DFT results

AlN, Ti at the Al position, defects of charge +1, no scattering by free electrons or holes, mean over crystal directions by PBEsol (partly with r2SCAN force constants) + T-matrix and Boltzmann transport (remark: the same calculation in r2SCAN missed its lab check on dopants that give free carriers; the defect's scattering is probably a little low) -> defect density required to reduce the lattice thermal conductivity by 10% at 300 K 1.8e+19 per cm³, defect density required to reduce the lattice thermal conductivity by 50% at 300 K 2.6e+20 per cm³
the gas-phase dissociative electron attachment e⁻ + CHF=CF → CHFC⁻ + F, parent molecule: 1,2-difluorovinyl radical by B2GP-PLYP-D3(BJ)//ωB97X-D3(BJ) (remark: not checked against measurements) -> Eth (thermochemical, 0 K) 2.58 eV
clean Mo(110), reaction InCp → In* + C5H5* (InCp = (cyclopentadienyl)indium), 1.12 nm² supercell, gas pressure 10 Pa by transition-state theory on r2SCAN+rVV10 (remark: this method missed its lab check on sticking probabilities; a higher saddle may lie on the way; the adsorbed molecule has a nearly broken bond) -> kB T² d ln k/dT for the reaction from the adsorbed state at 250 °C 0.14 eV, lg(A/s⁻¹) for the forward reaction of the adsorbed reactant, T = 250 °C 12.8, log10 of the rate constant from the adsorbed state in s⁻¹ at 250 °C 11.4
hydroxylated (-111) surface of monoclinic ZrO2, with 4.5 bridging OH groups per nm², reaction [C4H11O3P]* + Ru(tmm)(CO)3 → [C4H11O3P]Ru(tmm)(CO)2* + CO (Ru(tmm)(CO)3 = tricarbonyl(trimethylenemethane)ruthenium) at a full inhibitor layer of butylphosphonic acid (bound by BuPO3H2 + OH* → PC4H10O3* + H2O; 4.5 per nm²), lateral cell area: 1.33 nm² by rev-vdW-DF2//r2SCAN+rVV10 (remark: not checked against measurements; the reference layer relaxed to a lower form; the separated products may be too high) -> overall reaction energy, separated reactants to separated products 2.18 eV
Si-O bond-breaking step in the aqueous etch of Si(CH3)(OH)2-OSiH3 (low-k organosilicate glass cluster model) by two HF, 3 additional explicit water molecules, 1 M preassociated etchant, alternative associative pathway, not the lowest path found by PBE0-D3(BJ)/SMD//B3LYP-D4 (remark: this method missed its lab check) -> ΔG‡(25 °C, largest rise from reactants or any earlier minimum) 77.5 kJ/mol
InGaZnO4 with an amorphous structure, O atom (neighbours Ga at 1.90 Å (which has 5 O), Ga at 1.91 Å (5 O), In at 2.16 Å (6 O), In at 2.26 Å (6 O)), undefected host, quenched structure no. 8 by r²SCAN (remark: not checked against measurements; a learned potential made the glass) -> O 1s XPS binding energy shift (initial-state approximation) referenced to the mean of all O sites in the defect-free film -0.02 eV
amorphous multicomponent oxide with In, Ga and Zn cations in a mole ratio of 1:1:2, Zn atom (with a share of the trapped electrons; neighbours O at 1.93, 2.05 and 2.25 Å; nearest metal Ga at 2.41 Å; 4.02 Å from the defect) at interstitial H (charge -1; as a hydroxyl; nearest metals Zn at 2.3 Å, Zn at 2.3 Å, Ga at 2.5 Å, Ga at 2.8 Å and In at 3.0 Å) by LAK ΔSCF on r2SCAN geometries (remark: not checked against measurements; a learned potential made the glass; metals trap two of the electrons, and in HSE06 such forms are almost never as stable as charge +1; without the cell's charged background, about 0.2 eV higher per unit of positive charge) -> Zn 2p XPS binding energy shift vs. the mean over Zn atoms in the defect-free film 0.28 eV
gas-phase dissociative electron attachment e⁻ + ZnMe(tBu) → ZnMe⁻ + tBu by r2SCAN-D4//ωB97X-D3(BJ) (remark: not checked against measurements) -> Eth (thermochemical, 0 K) 1.56 eV
clean Co(0001), I atom (bonded to 3 Co of the surface) of reacted EtI (split into C2H5 (on Co) and I (on Co)), at a coverage of 1.19/nm² by r2SCAN+rVV10 (remark: other products may be lower) -> distance from I to the nearest surface Co atom 2.63 Å, maximum I–Co bond distance to the substrate 2.65 Å, z coordinate relative to the highest non-hydrogen atom of the slab without adsorbate 2.2 Å
clean W(100), one impact of a neutral 25 eV He atom, θ = 0° from the surface normal, impact parameter b = 0.70 Å (W, top layer) and 1.57 Å (W, depth 1.5 Å), T_slab = 0 K, depth = 0 at the topmost host atom, negative above by r2SCAN molecular dynamics (remark: one trajectory, not a mean) -> Ek(slab) after 10.8 fs 0.78 eV, Ek(slab) after 12.8 fs 0.84 eV, Ek(slab) after 18.9 fs 0.83 eV, Ek(slab) after 25 fs 0.76 eV, Ek(slab) after 31.4 fs 1.07 eV, Ek(slab) after 37.2 fs 0.92 eV
gaseous Ti(NMe2)(OH)2⁺, cation of: (dimethylamido)dihydroxotitanium by ωB97M-V//ωB97X-D3(BJ) -> ground state multiplicity M 1
Al3N4Y (space group Cm), Ni at the Y position, chemically ordered alloy by r²SCAN -> d_min(Ni–N), q = +4 1.73 Å, magnitude of the Ni displacement from its lattice site for defect charge +4 0.54 Å, d_min(Ni–N), q = +3 1.66 Å, magnitude of the Ni displacement from its lattice site for defect charge +3 0.46 Å, d_min(Ni–N), q = +2 1.80 Å, magnitude of the Ni displacement from its lattice site for defect charge +2 0.01 Å
initially clean β-Si3N4(10-10) surface after adsorption of 2.3 HF molecules per nm², lateral cell area of 1.32 nm² by r2SCAN+rVV10 (remark: a rebuilt layer, which a real surface needn't reach) -> Q_Bader (mean) of added H bound to 1 N 0.44 e, mean length of the H-N bonds formed by added H with N coordination number 1 1.015 Å
3C-CSi, Au interstitial defect, net charge +1 per defect, number density 1 x 10^20/cm^3, scattering by free charge carriers excluded by HSE06 (partly with r2SCAN force constants) + T-matrix and Boltzmann transport (remark: the same calculation in r2SCAN missed its lab check on dopants that give free carriers; the defect's scattering is probably a little low; from a small supercell, whose images affect the defect strongly) -> κph at T = 200 K 151 W/(m·K), κph at T = 400 K 116 W/(m·K), κph at T = 600 K 93.2 W/(m·K)
bare Ru(0001), reaction HfI4 → HfI3* + I* at a full inhibitor layer of pyridine (bound by pyridine → pyridine*; 2.5 per nm²), 1.57 nm² cell by r2SCAN+rVV10 (remark: not checked against measurements; from a constrained structure, not a true saddle; the inhibitors move aside, over an unknown barrier) -> transition-state energy referenced to the reactants at infinite separation -1.72 eV, ΔETS, inhibited minus uninhibited surface, each at its best site 3.85 eV
amorphous multicomponent oxide with In, Ga and Zn cations in a mole ratio of 4:1:1, O atom (bonded to 4 In at 2.10 to 2.31 Å), undefected host, quenched structure no. 2 by r²SCAN (remark: such values missed their lab check; a learned potential made the glass; the sign means little, as η is near 1) -> ¹⁷O QCC (C_Q) -2.38 MHz, EFG asymmetry parameter η 0.93
(2×1) Si(100) with one fluorine atom chemisorbed on each atom of the surface dimers, etch step (*O)(*Si)(*SiF)SiF + HF(g) → (*O)(*SiF)SiF2 + *SiH (HF breaking the Si-Si back bond; O inserted in one of its back bonds), periodic slab with a lateral area of 1.18 nm² by HSE06-D3(BJ)//r2SCAN+rVV10 with a ωB97M-V cluster correction (remark: not checked against measurements) -> adsorption energy E_ads before reaction (negative = exothermic) -0.39 eV, energy change on forming the product from the separated reactants -1.47 eV
zinc-blende Ge0.5Si0.5 (space group F-43m), W at the Si position, ordered structural model, 1×10²⁰ neutral defects per cm³, each with 2 unpaired electrons, at 300 K within the RTA by PBEsol (partly with r2SCAN force constants) + T-matrix and Boltzmann transport (remark: the same calculation in r2SCAN missed its lab check; leaves out scattering by the defect's spin or reorientation; from a small supercell, whose images affect the defect strongly; the real, disordered material conducts heat much less well) -> 50% accumulation frequency of the lattice thermal conductivity 1.2 THz, phonon MFP Λ at κ_cum/κL = 50% 470 nm
Cu2O(100) with 5.6 bridging OH per 100 Å² (model for the native oxide on copper), reaction HfCpCl3 → Hf(C5H5)Cl2* + Cl* (with one of the surface's OH pulled off it and onto the Hf, so that the unit has no bond to the surface; HfCpCl3 = trichloro(cyclopentadienyl)hafnium), lateral cell area: 1.43 nm² by optB88-vdW//r2SCAN+rVV10 (remark: r2SCAN+rVV10 missed its lab check on barriers; an approximate top, which may be no true saddle) -> transition-state energy referenced to the reactants at infinite separation -1.18 eV
α-cristobalite SiO2(101) with 4.9 single silanols per nm², then modified (added HCl: 1.2 per nm²), recoil ejection of Cl from the surface, kick along the outward normal to the Cl atom, which has no covalent bonds to the surface and is outermost, 1.63 nm² cell at 0 K by r2SCAN molecular dynamics (remark: not checked against measurements) -> est. post-escape outward K.E. of Cl (recoil energy 6.161 eV) 0.05 eV, est. post-escape outward K.E. of Cl (recoil energy 6.5 eV) 0.39 eV, est. post-escape outward K.E. of Cl (recoil energy 8.202 eV) 2.11 eV
a-InZnO (In:Zn = 1:3), free of defects by LAK on r2SCAN geometries (remark: such values missed their lab check, which had only other elements; a learned potential made the glass) -> ¹¹⁵In ⟨abs(C_Q)⟩ (mean over 4 quenched cells) 187 MHz, mean absolute ¹¹⁵In quadrupolar coupling constant C_Q (minimum of 4 quenched samples) 178 MHz, ¹¹⁵In NMR quadrupolar coupling C_Q (mean absolute value, maximum over 4 melt-quench models) 198 MHz, scatter (1σ) of the mean size of the quadrupole coupling C_Q of ¹¹⁵In (over 4 quenched samples) 9 MHz
zinc blende Ga0.75Sc0.25N with O on 6.25% of the anion sites and compensating vacancies on 2.08% of the cation sites, stress-free, one quasi-random Ga35Sc12N45O3 cell by r2SCAN+rVV10 -> mean Bader net atomic charge on gallium 1.64 e, mean Bader net atomic charge on scandium 1.89 e, mean Bader net atomic charge on nitrogen -1.69 e, mean Bader net atomic charge on oxygen -1.34 e
polar orthorhombic (Pca21) HfO2 with La on 6.25% of the cation sites and Nb on 6.25% of the cation sites, fully relaxed Hf28La2Nb2O64 supercell, one special quasi-random structure by GGA-PBEsol (remark: not checked against measurements) -> lattice parameter a 5.252 Å, cell length b 5.056 Å, c-axis lattice constant 5.077 Å
gaseous ReBr5, name: rhenium pentabromide by ωB97M-V without VV10//ωB97X-D3(BJ) -> dipole moment 0.00 D